DFT results

At the PET-MAD-S 1.6 (machine-learned potential) level, monoclinic Nb4AsP3 (Cc) (Cc chemical order, 38% hetero-pairs) shows an energy relative to the C2 order of -5.197 meV/atom.